Computed values

InAlPAs (Pmm2), +3% shear strain between [100] and [001] by PBEsol -> mh* (harmonic average over directions) 0.185 m_e, total energy per atom referenced to zero strain 3.094 meV atom⁻¹, τ_shear 1.379 GPa
monoclinic YGaAl2N4 (C2/m), [100] axis strained uniaxially by +1% by PBEsol -> mh* (harmonic average over directions) 0.456 m_e, total energy per atom referenced to zero strain 1.238 meV atom⁻¹, stress along the uniaxial loading direction (positive for tension) 4.029 GPa